Simulation summary

With BEEF-vdW, we obtain for a neutral vacant C site (Va_{C}) (site 2 of 4) in orthorhombic WSi₅C₆ [Pmm2, no. 25] (48-atom cell) a density of states within about 0.4 eV of the Fermi energy of 0.233 states/eV per atom.
Calculations on monoclinic Ag₅F₆ [C2/m, no. 12] with r2SCAN yield a density of states within about 0.4 eV of the Fermi energy of 0.440 states/eV per atom.
With vdW-DF-C09, we obtain for orthorhombic WTaS₄ [Pmmn, no. 59] a density of states within about 0.4 eV of the Fermi energy of 0.471 states/eV per atom.
With rSCAN, we obtain for a Hf-on-La substitution (Hf_{La}) in trigonal La₂Mg₆Si₃ [P31m, no. 157] (1 in 12) a density of states within about 0.4 eV of the Fermi energy of 0.218 states/eV per atom.
Calculations on a Bi-on-W substitution (Bi_{W}) in orthorhombic WP₂ (1 in 12) with PBEsol yield a density of states within about 0.4 eV of the Fermi energy of 0.246 states/eV per atom.
With r²SCAN+SOC, we obtain for a Hf-on-Zr substitution (Hf_{Zr}) (next to 1 N) in tetragonal Nb₂Zr₂CN [P4mm, no. 99] (25% Hf) a density of states within about 0.4 eV of the Fermi energy of 0.603 states/eV per atom.
Calculations on a Ge-on-C substitution (Ge_{C}) (site 3 of 3) in monoclinic Ta₃Zr₂C₅ [C2/m, no. 12] (1 in 15) with r²SCAN+SOC yield a density of states within about 0.4 eV of the Fermi energy of 0.275 states/eV per atom.
With HSEsol, we obtain for a Nb-on-vanadium substitution (Nb_{V}) in tetragonal Cr₃V [P4/mmm, no. 123] (1 in 8) a density of states within about 0.4 eV of the Fermi energy of 0.431 states/eV per atom.
With r²SCAN+rVV10, we obtain for Pt4SSe4Te3 [Cm] a density of states within about 0.4 eV of the Fermi energy of 0.267 states/eV per atom.
Calculations on Au substituting for Co in TaCoNiSi3 [R3m] (1 in 4) with HISS (remark: doubtful: the average over energy may be far from the value at the Fermi level itself, and can even change the other way) yield a density of states within about 0.4 eV of the Fermi energy of 0.170 states/eV per atom.
With SG4, we obtain for a neutral Cu vacancy (site 4 of 4) in Cu9ZnGa2 [P4/mmm] (48-atom cell) a density of states within about 0.4 eV of the Fermi energy of 0.294 states/eV per atom.
Calculations on a neutral Y vacancy in YMnAlS4 [Imma] (28-atom cell) with SOGGA (remark: not the ground state) yield a density of states within about 0.4 eV of the Fermi energy of 0.259 states/eV per atom, a spin polarization near EF of 76.63 %, a total spin magnetic moment of the cell of 16.82 Bohr magnetons and a largest on-site spin moment of 3.816 Bohr magnetons.